{"formula": "Sn2SO", "case": "two-dimensional (2D) nanosheet", "xc": "PBE+D3(BJ)", "remark": "doubtful", "ionization potential [eV]": 4.99}
{"formula": "GaPb2SbO6", "sg": "P4/mmm", "case": "+1.5% uniaxial strain parallel to [110]", "xc": "SevenNet-l3i5 (machine-learned potential)", "volume [Å³ per atom]": 13.1}